{"formula": "YAcNb2O8", "sg": "C2, monoclinic", "xc": "DFT-r2SCAN", "density [g/cm³]": 6.37, "energy above competing phases [meV/atom]": 35, "cohesive energy [eV/atom]": 7.01}